{"compound": "As6Cd2La3", "space_group": "C2/m", "system": "r2SCAN structure, axes b < c < a", "method": "LAK + Boltzmann transport with a constant mean free path", "remark": "not checked against measurements", "[ρ(B) − ρ(0)]/ρ(0) (orbital, B ⊥ J, mean of three axes, Bλ = 100 T nm) [%]": 4.7, "[ρ(B) − ρ(0)]/ρ(0) (orbital, B ⊥ J, mean of three axes, Bλ = 1000 T nm) [%]": 120, "relative resistivity change from orbital motion in a longitudinal magnetic field, averaged over three axes at Bℓ = 100 T nm [%]": 4.2, "relative resistivity change from orbital motion in a longitudinal magnetic field, averaged over three axes at Bℓ = 1000 T nm [%]": 77}